First-principles data

When the reaction HCOOH → O2CH* + H* (by O-H scission, opening one of the surface's Si-O bonds) on methylated amorphous SiO2 (a model of SiOCH), with 2.8 Si-CH3 and 1.4 OH per nm² (1.45 nm² cell, gas at 10 Pa) is calculated with transition-state theory on rev-vdW-DF2//r2SCAN+rVV10 (remark: this method missed its lab check on sticking probabilities; one patch of a glass that a learned potential made; the slab may have a lower form; with estimated vibrations), the log10 of the first-order rate constant for reaction of the adsorbed species, in s⁻¹, at 250 °C is -3.9.